DFT results

1. threefold vacancy beside Sn and Sc in polar HfO2 at Δμ(O) = −2 eV: VASP (HSE06 single points, Freysoldt) thermal depth of the first trapped electron 3.11 eV, E_opt of the first trapped electron 4.71 eV, defect correlation energy U -0.277 eV